Calculated properties

r2SCAN+rVV10 + harmonic transition-state theory on rescaled r2SCAN geometries and vibrations gives diffusion of interstitial fluorine in molybdenum mononitride (MoN) (Pnma, No. 62) (direction of minimum diffusion coefficient: [100]) (remark: not checked against measurements; the small cell strains the saddle, raising its energy; most of the impurity would be trapped at vacancies, so a measured diffusivity would be lower) a common logarithm of the diffusion constant in m² s⁻¹ at 100 °C of -40.3, a common logarithm of the diffusion constant in m² s⁻¹ at 400 °C of -24.9, a common logarithm of the diffusion constant in m² s⁻¹ at 800 °C of -17.7, an Arrhenius activation energy Ea of diffusion at 400 °C of 2.57 eV and a log10 of the diffusion pre-exponential factor D0 (m²/s) at 400 °C of -5.7.

r2SCAN+rVV10 gives the band of the skeletal bend at C bonded to O and Ru (mixed with the antisymmetric Ru-C stretch of C bonded to O and Ru; skeletal bend at Ru bonded to six C and N; the lower in wavenumber of 2 such; one mode per cell) at the reacting site after the step Ru(chd)(CO)3 → Ru(chd)(CO)2* + CO (chd = 1,3-cyclohexadiene) on β-Si3N4(0001) with 6.0 NH2 and 6.0 NH per nm² (1.5 nm² cell) (remark: such values missed their lab check in r2SCAN+rVV10; the product may have lower forms) a harmonic wavenumber of 454 cm-1 and a harmonic freq. (deuterated, H → D) of 454 cm-1.

r2SCAN with HSE06 band edges + a polaron self-interaction correction predicts that a substitutional boron impurity at the scandium site in Al₇ScN₈ (Cm, No. 8) (ordered alloy) (remark: such peaks were too low in GaN) has an emission peak energy for radiative electron capture in charge state +1 of 3.02 eV.

r2SCAN + harmonic transition-state theory predicts that H migration by the interstitial mechanism in Nb4N3 (I4/mmm) (no tunneling, in the fastest direction, within the (001) plane) (remark: not checked against measurements; a lower path may have been missed) has a common logarithm of the diffusion constant in m² s⁻¹ at 100 °C of -51.3, a common logarithm of the diffusion constant in m² s⁻¹ at 400 °C of -30.6, a common logarithm of the diffusion constant in m² s⁻¹ at 800 °C of -21.0, an Arrhenius activation energy Ea of diffusion at 400 °C of 3.44 eV and a log10 of the diffusion pre-exponential factor D0 (m²/s) at 400 °C of -4.9.